When triclinic Cs₄Ag₂VAsTe₈ (P1̄) is calculated with r²SCAN+rVV10, the formation energy per atom is -0.6 eV per atom.
When tetragonal Ti₂FeH₂ (I4/mmm) is calculated with r2SCAN meta-GGA, the crystal density is 5.19 g cm⁻³, the ΔE vs. competing phases is 43 meV atom⁻¹ and the DOS at the Fermi level is 0.28 per eV per atom.
When TmAu2 (I4/mmm) is calculated with r2SCAN meta-GGA, the formation energy per atom is -1.0 eV per atom.
When trigonal Pd₅Pb (P3̄m1) is calculated with r2SCAN meta-GGA, the crystal density is 12.62 g cm⁻³, the ΔE vs. competing phases is 21 meV atom⁻¹, the cohesion energy is 4.08 eV per atom and the DOS at the Fermi level is 0.89 per eV per atom.
When ZrTaGa4 (Pmmm) is calculated with r2SCAN meta-GGA, the volume per atom is 17 Å³ per atom.
We ran r²SCAN+rVV10 on tetragonal LaRu₂Si₂ (I4/mmm) and found that its bulk modulus is 132 GPa.
We ran r2SCAN meta-GGA on orthorhombic Sc₂NiAs (Amm2) and found that its G-modulus is 66 GPa and its Young's modulus is 164 GPa.
We ran r2SCAN meta-GGA on Bi4Sc11MoS24 (Pm) (remark: the magnetic order is undecided) and found that its magnetic moment per atom is 0.1 μB per atom.